When Se substituting for Te (3-fold site) in In3Te4 (space group R-3m) (1 in 16) is calculated with DFT (r2SCAN), the DOS near EF (about ±0.4 eV) is 0.220 states/eV per atom.
When the (10-10) face of WSiC2 (space group P6_3mc) (13.4 Å film) is calculated with PET-MAD-S 1.6 (machine-learned potential), the specific surface energy is 1.97 J m-2.
When a sheet of GeBiSbSe4 (space group R3m) (1 layer) is calculated with r²SCAN+rVV10 (remark: doubtful: it includes the strain energy of another functional's geometry), the formation energy is -0.23 eV/atom.
When BaSrLaRuO6 (space group R3) is calculated with DFT (r2SCAN), the highest spin moment of any atom is 1.656 μB.
We ran hybrid DFT (HSE06) on the (11-20) face of Al2CTe (space group R3m) (3.6 Å film) and found that its EA is 3.25 eV.
When Sb substituting for Ti in ilmenite-type ZnTiO3 (space group R-3) (1 in 8) is calculated with DFT (PBE), the net magnetic moment of the simulation cell (spin only) is 0.999 μB and the highest spin moment of any atom is 0.188 μB.
We ran DFT-LDA on a neutral platinum monovacancy in NiPtF6 (space group R-3) (32-atom cell) and found that its average outward movement of the atoms coordinating the defect site is 0.135 Å and its largest displacement magnitude among host-lattice atoms is 0.205 Å.
We ran DFT-LDA on the (11-20) face of Al5As4Sb (space group R3m) (8.2 Å film) and found that its ionization potential is 5.36 eV.